Calculations on aqueous [Ru(C2O4)3]³⁻ (octahedral, doublet, ligand bound by 6 carboxyl O; ligand, in any protonation state: oxalate) with ωB97M-V/SMD//B3LYP-D4 with no outer waters yield a Ru partial atomic charge (IAO) of 1.32 e, a mean intrinsic atomic orbital charge per oxalate ligand of -1.44 e and an integrated spin density on Ru of 0.94.
Calculations on CH2CH2I adsorbed on Ir(111) precovered with 1.9 (MeCp) per nm² (1.61 nm² cell) with rev-vdW-DF2 (remark: this method missed its lab check on clean surfaces; the clean surface's cell may differ in width) yield a change in adsorption energy relative to the clean surface (positive = weaker binding) of 0.28 eV.
With r2SCAN molecular dynamics, we obtain for one impact of a neutral 15 eV Ar atom on unsupported monolayer h-BN (θ = 0°, impact point 0.1 Å from the uppermost B atom, impact parameter 0.10 Å to a top-level B and 1.38 Å to a top-level N, T_s = 0 K, depth positive below the highest host atom, negative above) (remark: one trajectory, not a mean) an E_kin of the projectile at 1.3 fs of 15.03 eV, an E_kin of the projectile at 8.9 fs of 14.90 eV, an E_kin of the projectile at 16.6 fs of 13.67 eV, an E_kin of the projectile at 26.2 fs of 6.99 eV, an E_kin of the projectile at 29.8 fs of 3.52 eV and an E_kin of the projectile at 61.9 fs of 0.73 eV.
With r2SCAN+rVV10, we obtain for ZrCl4 adsorbed on GaN(0001), with H on three in four of the top Ga atoms (coverage 0.95 per nm², intact) (remark: the slab has an unscreened polarization field; a bond of the surface opens) a minimum Cl-Ga distance between adsorbate Cl and surface Ga of 2.42 angstrom, a minimum Zr-H distance between adsorbate Zr and surface H of 2.06 angstrom and a largest Zr-Cl bond length change, adsorbed minus free molecule of 0.212 angstrom.
With PBE0-D3(BJ) on r2SCAN+rVV10 geometries, we obtain for the reaction Si-N + HBr → Si-Br + H-N of one molecule with one Si-N bond in amorphous Si4O5N2 network (cleavage of one 1.75 Å bond selected for a low-lying TS, attacked Si coordinated to 2 O and 2 N, departing N to 3 Si at 115° and 129° relative to the cleaved bond) (remark: a learned potential made the glass) a theoretical band gap at Γ of the host cell before the molecule is added of 6.73 eV and a theoretical Γ–Γ gap of the periodic cell at the reactant-complex geometry of 6.73 eV.
Calculations on antipolar o-Hf0.75Zr0.25O2 (Pbca) with 6.25% Gd cation substitution compensated by 1.56% vacancies on the O sublattice (relaxed lattice parameters and positions (zero stress), one Hf23Zr7Gd2O63 SQS, no configurational averaging) with DFT-PBEsol (remark: not checked against measurements) yield a shortest lattice parameter of the pseudocubic cell of 5.033 angstrom, an intermediate axis length of the pseudocubic unit cell of 5.078 angstrom and a largest of the three pseudocubic cell lengths of 5.243 angstrom.
With r2SCAN+rVV10, we obtain for a short-circuited Pt(111)/wurtzite AlN(0001)/Pt(111) capacitor (8 cation planes thick, fcc Pt strained to fit the film, abrupt single-domain model, with 1/3 H added for each outermost cation at its top interface, polarized away from the top interface) (remark: not checked against measurements; an electrode reconstructed) a bulk-normalized out-of-plane polarization at the film's midplane of 100 %.
With a mean-field microkinetic model on r2SCAN+rVV10//rev-vdW-DF2 (worse than guessing on published processes), we obtain for the thermal Ni(dmap)2/Al(CH3)3 ALD process for Ni on Ni(111) (doses: 10 Pa for 2 s then 100 Pa for 10 s, with 5 s purges, dmap: 1-dimethylamino-2-propoxide) (remark: this model missed its lab check; the model has no sink for the precursor's carbon, so any that stays limits growth; no growth of Ni, with solid Al2O3 favoured; that may be false, as this functional puts deposition too far uphill) a net growth per cycle (GPC) of Ni at 100 °C of 0.00 atoms/nm².
Calculations on a Ga atom (bonded to 4 O at 1.81 to 1.91 Å) in amorphous Ga-Zn oxide (Ga:Zn = 1:1) (defect-free, quenched sample 7) with DFT-r2SCAN (remark: such values missed their lab check; a learned potential made the glass) yield a ⁷¹Ga quadrupolar coupling constant C_Q of 15.8 MHz and an asymmetry η_Q of the quadrupole coupling tensor of 0.84.
Calculations on the reaction MoO(acac)2* → MoO(acac)* + acac* on Mo(111) (acac: acetylacetonate) with r2SCAN+rVV10//rev-vdW-DF2 (remark: the same calculation in rev-vdW-DF2 missed its lab check; the saddle has no imaginary mode on a rigid slab; the barrier may be far too high, as the path may not begin at the reactant's lowest pose; DFT didn't follow the whole path) yield an E_TS − E_IS, with the adsorbed reactant as initial state of 0.30 eV.
With r2SCAN+rVV10, we obtain for the reaction Si-C + HCl → Si-Cl + H-C of one molecule with one Si-C bond in amorphous Si40O40N18C10H14 cell representing SiOCN with 11 at.% H (attacked Si[2O, 1N, 1C] on a typical 1.88 Å bond, leaving C[4Si] at 105°, 111°, 122° to the bond) (remark: the glass is a bond-switching model) a ZPE(pre-reaction complex) − ZPE(free molecule) − ZPE(empty glass) of 0.05 eV and a reaction-energy zero-point correction ΔZPE (free gas and pristine glass as reference) of 0.18 eV.
Calculations on the reaction O-ZnMe* + H → O-Zn* + CH4 (ligand's removal by a hydrogen atom; following O-H* + ZnMe2 → O-ZnMe* + CH4; the grafted Zn is bonded to one O of the surface) on α-cristobalite SiO2(101) with 4.9 single Si-OH groups per nm² (1.63 nm² supercell) with rev-vdW-DF2//r2SCAN+rVV10 (remark: not checked against measurements) yield an E_a from the adsorbed state of 0.27 eV, an apparent activation energy (TS relative to the separated reactants) of 0.24 eV, an E_a,rev (from adsorbed products) of 1.94 eV and an energetic span of the reaction path, desorption included (largest rise from any state to a later one) of 0.27 eV.